Calculated properties

ZrSi2 (Cmcm) (+1.2% biaxial strain in the (001) plane) was studied in PBE, where its longest distance from Zr to its first shell of neighbours equals 3.027 Å and its strain normal to the (001) plane equals -0.622 %. HfSi$_4$TaZr$_2$ (No. 47) was studied in PBEsol, where its longest distance from Zr to its first shell of neighbours equals 3.052 Å. C$_2$Hf$_3$N$_3$Zr$_2$ (No. 8) (-3% equibiaxial strain in (100)) was studied in PBE, where its longest distance from Zr to its first shell of neighbours equals 2.336 Å and its strain normal to the (100) plane equals 1.856 %. BaO$_6$PbZr$_2$ (No. 38) (+1.5% equibiaxial strain in (001)) was studied in PBEsol, where its longest distance from Zr to its first shell of neighbours equals 2.153 Å and its strain normal to the (001) plane equals -1.181 %. Within PBE, HfZrSe4 (Pc) (-1% biaxial strain in the (010) plane) is found to have a longest distance from Zr to its first shell of neighbours of 2.846 Å and a strain normal to the (010) plane of 0.663 %. Within PBEsol, N$_2$O$_3$Zr$_3$ (No. 36) is found to have a longest distance from Zr to its first shell of neighbours of 2.472 Å. Within PBE, CN$_3$Zr$_4$ (No. 65) (+2% uniaxial strain parallel to [001]) is found to have a longest distance from Zr to its first shell of neighbours of 2.342 Å and a mean transverse strain of -0.479 %. Within PBE, ordered Hf$_{0.5}$Zr$_{0.5}$Si (No. 11) (+0.5% equibiaxial strain in (001)) is found to have a longest distance from Zr to its first shell of neighbours of 2.911 Å and a strain normal to the (001) plane of -0.400 %. Within PBEsol, ZrW2MoN4 (P2/m) (+1.6% uniaxial strain along [100]) is found to have a longest distance from Zr to its first shell of neighbours of 2.261 Å and a mean transverse strain of -0.438 %. Within PBEsol, Nb$_3$Zr (No. 65) (+2.4% equibiaxial strain in (001)) is found to have a longest distance from Zr to its first shell of neighbours of 3.423 Å and a strain normal to the (001) plane of -3.441 %. Within PBEsol, ZrO2 (Pca21) is found to have a longest distance from Zr to its first shell of neighbours of 2.250 Å. N$_3$Ti$_2$Zr (No. 71) (-0.5% equibiaxial strain in (010)) was studied in PBE, where its longest distance from Zr to its first shell of neighbours equals 2.232 Å and its strain normal to the (010) plane equals 0.214 %. ordered Hf$_{1.5}$Zr$_{1.5}$N$_2$ (No. 12) (+1.5% uniaxial strain parallel to [001]) was studied in PBE, where its longest distance from Zr to its first shell of neighbours equals 2.315 Å and its mean transverse strain equals -0.342 %. Within r2SCAN, O$_6$Pb$_2$SnZr (No. 25) (+1.5% uniaxial strain parallel to [100]) is found to have a longest distance from Zr to its first shell of neighbours of 2.150 Å and a mean transverse strain of -0.379 %. Zr8CN7 (C2/m) (+3.6% uniaxial strain along [100]) was studied in PBE, where its longest distance from Zr to its first shell of neighbours equals 2.365 Å and its mean transverse strain equals -0.889 %. ordered Zr$_{0.5}$Ti$_{0.5}$Se$_2$ (No. 10) (-1.5% equibiaxial strain in (100)) was studied in PBE+D3(BJ), where its longest distance from Zr to its first shell of neighbours equals 2.653 Å and its strain normal to the (100) plane equals 0.752 %.